PbPdO2 [Imma]
functional: r2SCAN
modulus of rigidity: 22 GPa
modulus of elasticity: 60 GPa

NiPtZn2 [Pbcm], no spin
functional: r2SCAN+rVV10
modulus of rigidity: 45 GPa
modulus of elasticity: 125 GPa

HfNi3Au2 [R3m]
functional: r2SCAN
modulus of rigidity: 79 GPa
modulus of elasticity: 208 GPa

KIrB [P63/mmc]
functional: r2SCAN
modulus of rigidity: 31 GPa
modulus of elasticity: 82 GPa

TlHgBr<sub>3</sub> [Pnma, no. 62]
functional: r2SCAN+rVV10
modulus of rigidity: 7 GPa
modulus of elasticity: 19 GPa

ScAlSe3 [R3c, #161]
functional: r2SCAN
modulus of rigidity: 32 GPa
modulus of elasticity: 84 GPa

BaAu<sub>2</sub>O<sub>4</sub> [I4<sub>1</sub>/a, no. 88]
functional: r2SCAN
modulus of rigidity: 34 GPa
modulus of elasticity: 92 GPa

NaCaYF<sub>6</sub> [Imm2, no. 44]
functional: r2SCAN
modulus of rigidity: 38 GPa
modulus of elasticity: 98 GPa

EuNiGaAl3 [Cmcm]
functional: r2SCAN
modulus of rigidity: 61.3 GPa
modulus of elasticity: 146 GPa

scheelite-type sodium rhenate(VII)
functional: PBE
modulus of rigidity: 9 GPa
modulus of elasticity: 24 GPa

LiTe [P4<sub>2</sub>/mnm, no. 136], spin polarization neglected
functional: r2SCAN+rVV10
modulus of rigidity: 9 GPa
modulus of elasticity: 23 GPa

V3AsN [Cmcm]
functional: r2SCAN
modulus of rigidity: 80 GPa
modulus of elasticity: 205 GPa

D022 titanium trialuminide [I4/mmm, no. 139]
functional: r2SCAN
modulus of rigidity: 97 GPa
modulus of elasticity: 228 GPa
measured: shear modulus 93 GPa (tI8, polycrystal, average of single-crystal constants), Young's modulus 220 GPa (nanoindentation)

Ta<sub>2</sub>OsIr [I4/mmm, no. 139]
functional: r2SCAN
modulus of rigidity: 81 GPa
modulus of elasticity: 222 GPa

iron diarsenide [Pnnm, no. 58]
functional: r2SCAN+rVV10
modulus of rigidity: 130 GPa
modulus of elasticity: 305 GPa

ordered W<sub>0.25</sub>Mo<sub>0.75</sub>Si<sub>2</sub> [C222, no. 21]
functional: r2SCAN
modulus of rigidity: 184 GPa
modulus of elasticity: 434 GPa

rock-salt TaC [Fm-3m]
functional: r2SCAN
modulus of rigidity: 232 GPa
modulus of elasticity: 567 GPa
measured: shear modulus 220 GPa (B1, 300 K), Young's modulus 560 GPa

Gd<sub>2</sub>MgSb<sub>4</sub> [P-4m2, no. 115]
functional: r2SCAN+rVV10
modulus of rigidity: 36 GPa
modulus of elasticity: 89 GPa

ZnMoTeO<sub>6</sub> [P2<sub>1</sub>2<sub>1</sub>2, no. 18]
functional: r2SCAN+rVV10
modulus of rigidity: 34 GPa
modulus of elasticity: 88 GPa

YFeB<sub>4</sub> [Cmmm, no. 65], spin polarization neglected
functional: r2SCAN
modulus of rigidity: 202 GPa
modulus of elasticity: 466 GPa

ScCoIn2 [Cmcm]
functional: r2SCAN
modulus of rigidity: 44 GPa
modulus of elasticity: 113 GPa

Cu2Sb-type MnAlGe [P4/nmm]
functional: r2SCAN
modulus of rigidity: 72 GPa
modulus of elasticity: 177 GPa

RbUO<sub>3</sub> [Pm-3m, no. 221]
functional: r2SCAN
modulus of rigidity: 75 GPa
modulus of elasticity: 193 GPa

zirconium monoboride [Pbam, no. 55]
functional: PBE
modulus of rigidity: 110.9 GPa
modulus of elasticity: 271 GPa